* Co₂Rh₂SrBaAs₄ (C222): r2SCAN mean interatomic distance between barium and its 8 nearest neighbouring atoms 3.337 angstrom
* NaCaSb (F-43m), on the lattice of NaCaAs: HSE06 theoretical band gap 2.1 eV
* VRu$_3$ (Pm$\bar{3}$m, No. 221): r2SCAN formation energy -0.1 eV atom⁻¹
* Sc$_6$AlN$_7$ (Immm, No. 71), -1.6% biaxial strain in the (001) plane: r2SCAN volume 11 A^3/atom
* Hf$_2$ScN (P6$_3$/mmc, No. 194), +2.4% uniaxial strain along [11-20], other dimensions held: r2SCAN theoretical band gap 0.0 eV
* YHOSe (P2$_1$/m, No. 11), -1.5% biaxial strain in the (001) plane: HSE06 theoretical direct gap E$_g$,dir 3.669 eV, E$_{strain}$ 3.254 meV atom⁻¹, average in-plane normal stress (+ tensile, − compressive) -2.091 GPa
* MoPt$_2$Al (P4/mmm, No. 123): SCAN (remark: doubtful: it includes the strain energy of another functional's geometry) formation energy -0.8 eV atom⁻¹
* Sr$_2$ZnNBi (P2$_1$/m, No. 11): r2SCAN lowest Γ-point phonon frequency excluding acoustic modes (imaginary reported as negative) 49.66 cm⁻¹, average lattice thermal conductivity at 300 K 1.968 W/m-K, mean κ$_{lat}$ of the monoisotopic crystal at T = 300 K 1.976 W/m-K
* Ir$_2$Pt (Immm, No. 71): AM05 volume 14 A^3/atom
* BaPt (R$\bar{3}$m, No. 166): PET-OMat-S (machine-learned potential) lowest Γ-point phonon frequency excluding acoustic modes (imaginary reported as negative) 50.70 cm⁻¹
* LaAgSn (F-43m): HSE06 DOS near E$_F$ (about ±0.2 eV) 0.071 states/eV per atom
* Sc$_2$Ni$_5$RhB$_4$ (Cmmm, No. 65): PET-OMat-S (machine-learned potential) volume 11 A^3/atom